DFT results

Compound & Symmetry & Case & Theory & Result \\
\hline
Na2FeCoF6 & C2/m & - & LDA & calculated energy gap between occupied and unoccupied states 0.000 eV \\
CoNiGeSi(010) slab & P21/m, no. 11 & 9.8 Å thick & GGA-PBEsol & mean nearest-neighbor separation 2.254 Å; height difference between the highest and lowest nuclei in the film 8.182 Å; shortest interatomic distance d_min 2.199 Å \\